First-principles data

1. ordered Sc0.5In0.5N (I4_1/amd, tetragonal), +1.5% biaxial strain in the (001) plane, other dimensions held: r2SCAN energy relative to the unstrained cell 6.606 meV/atom, mean in-plane stress, positive in tension 6.027 GPa
2. ZrHfSe2Te2 (Cm, monoclinic), +1.5% biaxial strain in the (100) plane: HSE06+D3(BJ) energy relative to the unstrained cell 3.408 meV/atom, mean in-plane stress, positive in tension 1.543 GPa
3. MgZn4Se2Te3 (I-4m2), +1.2% uniaxial strain along [001]: SevenNet-l3i5 (machine-learned potential) energy relative to the unstrained cell 0.360 meV/atom, uniaxial stress, positive in tension 0.354 GPa
4. KSnFI2 (P21/m), +3% biaxial strain in the (001) plane: r2SCAN+D3(BJ) energy relative to the unstrained cell 4.703 meV/atom, mean in-plane stress, positive in tension 0.746 GPa
5. 2H delafossite AlAgO2, +3.38% shear strain between [11-20] and [0001]: PBEsol energy relative to the unstrained cell 0.789 meV/atom, shear stress 0.667 GPa
6. In4N2PAs (I-4, tetragonal), +3% biaxial strain in the (001) plane: PBEsol energy relative to the unstrained cell 9.908 meV/atom, mean in-plane stress, positive in tension 2.510 GPa
7. zircon-type VLuO4 (I4_1/amd, tetragonal), +2.4% biaxial strain in the (001) plane: r2SCAN+rVV10 energy relative to the unstrained cell 12.13 meV/atom, mean in-plane stress, positive in tension 6.070 GPa
8. wurtzite CdSe (P63mc), -1.5% biaxial strain in the (11-20) plane, other dimensions held: r2SCAN energy relative to the unstrained cell 5.476 meV/atom, mean in-plane stress, positive in tension -1.821 GPa
9. NbTaGe (Fmmm, orthorhombic), -2% uniaxial strain along [001]: SevenNet-0 (machine-learned potential) energy relative to the unstrained cell 2.231 meV/atom, uniaxial stress, positive in tension -2.147 GPa
10. InGaAlN3 (P3m1), +2% uniaxial strain along [0001]: PBEsol energy relative to the unstrained cell 4.861 meV/atom, uniaxial stress, positive in tension 6.371 GPa
11. cooperite (PtS), -1.5% uniaxial strain along [100], other dimensions held: revTPSS energy relative to the unstrained cell 2.596 meV/atom, uniaxial stress, positive in tension -2.984 GPa
12. ZnTe, +2.25% shear strain between [110] and [001]: WC energy relative to the unstrained cell 1.429 meV/atom, shear stress 0.724 GPa
13. GaAl3N2P2 (Pm), +4.5% uniaxial strain along [001], other dimensions held: PBEsol energy relative to the unstrained cell 18.36 meV/atom, uniaxial stress, positive in tension 8.767 GPa
14. La6Al2O (Fm-3m), +0.75% uniaxial strain along [110]: MACE-MPA-0 (machine-learned potential) energy relative to the unstrained cell 0.264 meV/atom, uniaxial stress, positive in tension 0.403 GPa
15. PdSe2F (C222_1, orthorhombic), +3% uniaxial strain along [100], other dimensions held: MACE-MPA-0 (machine-learned potential) energy relative to the unstrained cell 2.730 meV/atom, uniaxial stress, positive in tension 1.351 GPa
16. ZrS2 (P63mc), -1.5% biaxial strain in the (0001) plane: r2SCAN+D3(BJ) energy relative to the unstrained cell 5.678 meV/atom, mean in-plane stress, positive in tension -2.627 GPa
17. Ba3SrO4 (Pm-3m), +1.5% shear strain between [110] and [001]: optB88-vdW energy relative to the unstrained cell 0.576 meV/atom, shear stress 0.598 GPa
18. Al2Ag2STeSe2 (C2, monoclinic), -1% biaxial strain in the (001) plane: r2SCAN energy relative to the unstrained cell 1.074 meV/atom, mean in-plane stress, positive in tension -0.689 GPa
19. Tl2LaAcSe2S2 (P2/m, monoclinic), +1.5% shear strain between [010] and [100]: r2SCAN+SOC energy relative to the unstrained cell 0.545 meV/atom, shear stress 0.365 GPa
20. Cu2SrBaS2F2 (P4mm, tetragonal), +1.2% shear strain between [110] and [001]: r2SCAN energy relative to the unstrained cell 0.316 meV/atom, shear stress 0.472 GPa
21. HfScYMgO6 (R3, rhombohedral), -3.6% biaxial strain in the (0001) plane: r2SCAN energy relative to the unstrained cell 36.33 meV/atom, mean in-plane stress, positive in tension -13.66 GPa
22. β-cristobalite SiO2 (I-42d, tetragonal), +2% uniaxial strain along [110]: BKS (force field) (remark: doubtful) energy relative to the unstrained cell 1.726 meV/atom, uniaxial stress, positive in tension 1.694 GPa
23. In5NP3As (Imm2, orthorhombic), -1% uniaxial strain along [100]: SevenNet-l3i5 (machine-learned potential) energy relative to the unstrained cell 0.636 meV/atom, uniaxial stress, positive in tension -0.828 GPa
24. CaF2 (Fm-3m, cubic), +3% biaxial strain in the (110) plane: PBEsol energy relative to the unstrained cell 10.21 meV/atom, mean in-plane stress, positive in tension 3.937 GPa
25. SnNiLuLi (F-43m, cubic), -2% biaxial strain in the (001) plane: SevenNet-l3i5 (machine-learned potential) energy relative to the unstrained cell 4.921 meV/atom, mean in-plane stress, positive in tension -2.341 GPa
26. BN (F-43m, cubic), -0.5% uniaxial strain along [111]: non-SCC DFTB (tight binding) energy relative to the unstrained cell 0.342 meV/atom, uniaxial stress, positive in tension -3.485 GPa
27. CuAu-ordered InCuS2 (P-4m2, tetragonal), +1% biaxial strain in the (001) plane, other dimensions held: PBEsol energy relative to the unstrained cell 2.091 meV/atom, mean in-plane stress, positive in tension 1.581 GPa
28. Rb2GeF4Br2 (I4/mmm, tetragonal), +2.25% biaxial strain in the (100) plane, other dimensions held: r2SCAN energy relative to the unstrained cell 2.849 meV/atom, mean in-plane stress, positive in tension 0.754 GPa
29. ordered Mg0.5Zn0.5Se (R-3m, rhombohedral), +2% biaxial strain in the (0001) plane, other dimensions held: r2SCAN energy relative to the unstrained cell 8.159 meV/atom, mean in-plane stress, positive in tension 3.290 GPa
30. SnSiO4 (Cmmm), +3% biaxial strain in the (010) plane: WC energy relative to the unstrained cell 36.65 meV/atom, mean in-plane stress, positive in tension 17.93 GPa
31. R-Nb2O5 (C2/m), +2% uniaxial strain along [010], other dimensions held: TM energy relative to the unstrained cell 4.604 meV/atom, uniaxial stress, positive in tension 5.623 GPa
32. anatase TiO2 (I41/amd), +3% shear strain between [100] and [001]: r2SCAN energy relative to the unstrained cell 1.622 meV/atom, shear stress 1.523 GPa